compound  symmetry  functional  lightness (L*)  color coordinate a*  CIE 1976 b* coordinate  CIELAB chroma C*
Ca3Pt9GeB2  P-3m1  r²SCAN  82  -5  6  8